Calculated properties

Compound & Case & Theory & Remark & Stable charge across the gap of In0.5Ga0.5As [e] \\
\hline
a regular As-As bond with added H near the interface of Al2O3 on As-terminated In0.5Ga0.5As(001) & 1.2 Å into the In0.5Ga0.5As from interface 1, the upper As-terminated (001) face of In0.5Ga0.5As against Al2O3 & TASK & one site in one model; shallow levels aren't counted; includes a wider rearrangement of the stack & 1 \\